β-Si3N4(10-10) with 4.5 NH2 and 4.5 NH per nm², after replacing 1.5 NH2 per nm² by F, 1.32 nm² cell / r²SCAN+rVV10 / shift of the vacuum level from the unmodified surface (against the potential deep in the slab): 0.40 eV
initially bare hexagonal La2O3(0001), after replacing 5.8 O per nm² by 2 Cl each, 1.20 nm² cell / rev-vdW-DF2//r²SCAN+rVV10 (remark: a rebuilt layer, which a real surface needn't reach) / shift of the vacuum level from the unmodified surface (against the potential deep in the slab): 1.12 eV
AlN(0001), with three F for every four top Al atoms, after replacing 1.0 N per nm² by 3 F each, in-plane supercell area: 1.00 nm2 / RPBE//r²SCAN+rVV10 (remark: a rebuilt layer, which a real surface needn't reach; the polar slab has an unscreened field) / shift of the vacuum level from the unmodified surface (against the potential deep in the slab): 0.47 eV
rearranged form of fluorinated α-Al2O3(1-102), with terminal F and bridging F, after adsorbing 3.3 HF per nm², in-plane supercell area: 1.22 nm2 / HSE06//r²SCAN+rVV10 (remark: a rebuilt layer, which a real surface needn't reach) / shift of the vacuum level from the unmodified surface (against the potential deep in the slab): 0.78 eV